First-principles data

DFT (PBEsol) predicts that Sb_Si (6-fold site) in TiTaSi (P31m) (site fraction 1/9) has a substitutional energy of 2.07 eV.